Computed values

With r2SCAN with a full core hole, we obtain for an O atom (neighbours Ga at 1.95 Å (which has 5 O), In at 2.07 Å (5 O), In at 2.07 Å (6 O)) in low-density amorphous InGaZnO4 (5.24 g/cm³) (quenched, defect-free, sample ID 6, 1 eV broadening applied, energy calibrant: measured ZnO peak) (remark: not checked against measurements; a learned potential made the glass) a X-ray absorption cross-section σ at O K-edge peak 1 of 4 of 0.90 Mb, a maximum cross-section σ_max of O K-edge absorption peak 2 of 4 of 0.72 Mb, an O K-edge absorption cross section at the 3rd of 4 peaks of 0.66 Mb and an O K-edge absorption cross section at the 4th of 4 peaks of 0.66 Mb.